{"compound": "the gas-phase reaction ZrCp(OH)3 → ZrCp(OH)2 + OH", "method": "a collision-limit estimate on PBE0-D3(BJ)", "remark": "not checked against measurements", "common logarithm of an upper bound on the high-pressure-limit rate constant in s⁻¹ at 200 °C": -36.1, "common logarithm of an upper bound on the high-pressure-limit rate constant in s⁻¹ at 300 °C": -27.1, "common logarithm of an upper bound on the high-pressure-limit rate constant in s⁻¹ at 400 °C": -20.7}
{"compound": "gas-phase reaction In(SH)3 → In(SH)2 + SH", "method": "a collision-limit estimate on CCSD(T)//PBE0-D3(BJ)", "remark": "not checked against measurements", "common logarithm of an upper bound on the high-pressure-limit rate constant in s⁻¹ at 200 °C": -14.7, "common logarithm of an upper bound on the high-pressure-limit rate constant in s⁻¹ at 300 °C": -9.0, "common logarithm of an upper bound on the high-pressure-limit rate constant in s⁻¹ at 400 °C": -5.0}
{"compound": "gas-phase reaction Ga(Me-amd)3 → Ga(Me-amd)2 + Me-amd", "system": "Me-amd: N,N'-dimethylacetamidinato", "method": "a collision-limit estimate on ωB97M-V//PBE0-D3(BJ)", "remark": "not checked against measurements", "common logarithm of an upper bound on the high-pressure-limit rate constant in s⁻¹ at 200 °C": -19.1, "common logarithm of an upper bound on the high-pressure-limit rate constant in s⁻¹ at 300 °C": -12.1, "common logarithm of an upper bound on the high-pressure-limit rate constant in s⁻¹ at 400 °C": -7.2}
{"compound": "gas-phase reaction BMe3(NHMe2) → BMe3 + HNMe2", "method": "a collision-limit estimate on r2SCAN-D4//PBE0-D3(BJ)", "remark": "not checked against measurements", "common logarithm of an upper bound on the high-pressure-limit rate constant in s⁻¹ at 200 °C": 11.8}
{"compound": "gas-phase reaction [InH2(NMe2)]2 → 2 InH2(NMe2)", "method": "a collision-limit estimate on ωB97M(2)//PBE0-D3(BJ)", "remark": "not checked against measurements", "common logarithm of an upper bound on the high-pressure-limit rate constant in s⁻¹ at 200 °C": -3.0, "common logarithm of an upper bound on the high-pressure-limit rate constant in s⁻¹ at 300 °C": 0.9, "common logarithm of an upper bound on the high-pressure-limit rate constant in s⁻¹ at 400 °C": 3.6}
{"compound": "gas-phase reaction MoF(OH)4 → MoF(OH)3 + OH", "method": "a collision-limit estimate on ωB97M-V//PBE0-D3(BJ)", "remark": "not checked against measurements", "common logarithm of an upper bound on the high-pressure-limit rate constant in s⁻¹ at 200 °C": -18.2, "common logarithm of an upper bound on the high-pressure-limit rate constant in s⁻¹ at 300 °C": -11.9, "common logarithm of an upper bound on the high-pressure-limit rate constant in s⁻¹ at 400 °C": -7.5}
{"compound": "gas-phase reaction YCp2(NCO) → YCp2 + NCO", "method": "a collision-limit estimate on ωB97M(2)//PBE0-D3(BJ)", "remark": "not checked against measurements", "common logarithm of an upper bound on the high-pressure-limit rate constant in s⁻¹ at 200 °C": -40.4, "common logarithm of an upper bound on the high-pressure-limit rate constant in s⁻¹ at 300 °C": -30.2, "common logarithm of an upper bound on the high-pressure-limit rate constant in s⁻¹ at 400 °C": -23.0}
{"compound": "gas-phase reaction NbCl5(AsH3) → NbCl5 + AsH3", "method": "a collision-limit estimate on r2SCAN-D4//PBE0-D3(BJ)", "remark": "not checked against measurements; at the collision or kT/h limit", "common logarithm of an upper bound on the high-pressure-limit rate constant in s⁻¹ at 200 °C": 13.0}